Task: estimate the DFT-r2SCAN result for Zn2SnO4 (P4122) with H on 1.56% of the O sites (7.7×10²⁰ cm⁻³) (periodic array of neutral dopants, site beside 3 Zn and 1 Sn, at the undoped r2SCAN lattice, site symmetry 1, no spin-orbit coupling) (remark: the same calculation in HSE06 missed its lab check).
Answer: m*_opt (electrons) 0.473 mₑ and plasma energy E_p without background dielectric screening 1.50 eV

Task: estimate the DFT-r2SCAN result for Ge-for-Cu substitution at the (101)[010] symmetric tilt grain boundary in the θ phase CuAl2 (areal solute density 1/0.92 nm⁻²) (remark: not checked against measurements; a lower structure of the clean boundary exists).
Answer: energy of the solute at its most stable segregation site minus that on a substitutional site in bulk CuAl2 -0.08 eV

Q: What does HSE06 on r²SCAN geometries give for a Zn atom (bonded to 4 O; 3.72 Å from the defect) at interstitial H (charge -1; as H on metal; nearest metals In at 1.7 Å, Zn at 1.8 Å, In at 2.1 Å, In at 3.3 Å and In at 3.4 Å) in non-crystalline In-Zn oxide of metal composition In:Zn = 2:1 (remark: such values missed their lab check; a learned potential made the glass; usually not the lowest form at this charge)?
A: The electric quadrupole interaction constant C_Q(⁶⁷Zn) is 42.0 MHz.

Q: What does PBE0-D3(BJ)/SMD//B3LYP-D4 give for the aqueous cleavage of the Ge-O bond of Ge(GeH3)3-OGeH3 (a cluster model of germanium's native oxide) by HCl (3 further explicit waters, etchant at 1 mol/L, its parts already together, associative path) (remark: this method missed its lab check; rough, as its top isn't a saddle)?
A: The overall free-energy barrier ΔG‡ (25 °C, largest climb from the reactants or any earlier minimum) is 32.6 kJ/mol and the common logarithm of the transition-state theory (TST) rate per bond per second with 1 molar pre-associated etchant at 25 °C is 7.1.

Q: What does rev-vdW-DF2 give for the band of the N-N stretch of NH2 bonded to N (one mode per cell) at the reacting site after the step O-MoCl4* + N2H4 → O-MoCl3(NHNH2)* + HCl (earlier: MoCl5 binds at O-H and loses Cl as HCl) on α-cristobalite SiO2(101) with a single-silanol density of 4.9 nm⁻² (1.6 nm² surface cell) (remark: such values missed their lab check in r2SCAN+rVV10; the product may have lower forms)?
A: The wave number (harmonic) is 1249 cm⁻¹.

Q: What does r²SCAN on HSE06 geometries give for In on Ga's site next to a vacancy of Ga in beta-Ga2O3 [C2/m] (charge -2, spin 1/2, on the Ga site with 4 O at a mean 1.84 Å and the Ga site with 6 O at a mean 2.00 Å, about Cs symmetry, nucleus: Ga with 4 O at 1.83 to 1.87 Å, 3.23 Å from the atom with the most spin, mean of 2 alike) (remark: the isotropic part lacks core polarization; in a test radical the isotropic part was over 25% off the all-electron value)?
A: The ⁶⁹Ga isotropic hyperfine coupling is -3.74 MHz and the dipolar hyperfine coupling T(⁶⁹Ga) (A∥ = A_iso + 2T) is 0.41 MHz.

Task: estimate the ωB97M-V/SMD//B3LYP-D4 result for the aqueous cleavage of the Si-O bond of Si-OH at a corner of the cube Si8O12, whose other corners bear H (a cluster model of SiO2) by F⁻ (explicit solvation by 3 further H2O, 1 mol dm⁻³ etchant, by an associative mechanism) (remark: this method missed its lab check).
Answer: overall free-energy barrier ΔG‡ (25 °C, largest climb from the reactants or any earlier minimum) 110.2 kJ/mol, log10 of the Eyring rate constant per bond (s⁻¹) at 25 °C and 1 M etchant -6.5 and log_10 of the second-order transition-state theory rate constant per bond in M⁻¹ s⁻¹ (25 °C, dilute limit) -6.5

Task: estimate the rev-vdW-DF2 with HSE06 band edges result for interstitial Fe in B-Nb2O5 [C2/c] (with the pure elements as reservoirs) (remark: a lower state may be missing; not checked against measurements).
Answer: formation energy for E_F in the middle of the band gap -1.72 eV and thermodynamically stable charge state at E_F = E_VBM + E_g/2 3 e

Task: estimate the r²SCAN+rVV10 result for the reaction ZnEt2 → ZnEt* + Et* (dissociative adsorption) on bare Cu2O(111) (1.24 nm² cell) (remark: the reference surface relaxed to a lower form).
Answer: highest occupied level of the slab relative to the vacuum level before the reaction -5.05 eV, E_LUMO of the slab vs. vacuum (before the step) -4.19 eV and outward dipole change Δμ per cell (TS − initial surface) 0.46 e Å

Q: What does optB88-vdW//rev-vdW-DF2 give for the reaction AlH3(N(CH3)3)* → AlH3* + N(CH3)3* on Al-terminated Al3Ta(110) precovered with 7.2 Cl per nm² (supercell area of 1.4 nm²) (remark: the same calculation in rev-vdW-DF2 missed its lab check on clean surfaces' barriers; the surface itself rearranges; an adsorbed state may be short-lived; the layer has a lower arrangement that the search missed; may include a further rebuilding of the surface; further bonds break past the saddle)?
A: The activation barrier relative to the adsorbed reactant is 1.27 eV.

Q: What does optB86b-vdW give for a bilayer of PtSSe (S-Pt-Se from the bottom) on HfS2 midway between AbC AbC and AbC BcA stacking (sites lettered from the bottom, anions in capitals, strained to a common lattice) (remark: not checked against measurements)?
A: The out-of-plane potential difference (top minus bottom, in vacuum) is 661.4 mV.

Q: What does PBE0-D3(BJ)/SMD//B3LYP-D4 give for aqueous In-P scission with OH⁻ as the etching species (In(OH)2(H2O)-PH2 cluster for InP) (extra explicit H2O: 6, etchant: 1 mol/L, reaction type: hydrolysis) (remark: this method missed its lab check; includes the metal's uptake of water; the metal may hold too few waters)?
A: The free energy of the pre-reaction complex with respect to the isolated reactants at 25 °C is -51.4 kJ/mol, the relative Gibbs free energy of TS1 vs. separated reactants (In–P cleavage, 25 °C) is 56.5 kJ/mol, the Gibbs energy of the intermediate relative to the separated reactants, with the bond broken and no new group other than water on the metal, 25 °C is 49.9 kJ/mol, the G(TS2) − G(separated reactants) for H transfer at 25 °C is 51.1 kJ/mol and the free energy of the product complex with respect to the isolated reactants at 25 °C is -8.8 kJ/mol.